{"formula": "low-density amorphous InGaZnO₄ (5.24 g/cm³)", "case": "O atom (bonded to 2 In, 1 Ga and 1 Zn; 3.85 Å from the defect) at an O vacancy (charge +2; the missing O was bonded to 1 In, 1 Ga and 1 Zn; nearest metals In at 2.5 Å, Zn at 2.7 Å, Ga at 2.8 Å, Zn at 3.0 Å and In at 3.1 Å)", "xc": "HSE06 on r2SCAN geometries", "remark": "such values missed their lab check; a learned potential made the glass; the sign means little, as η is near 1", "electric quadrupole coupling constant C_Q of the O-17 nucleus [MHz]": -2.70}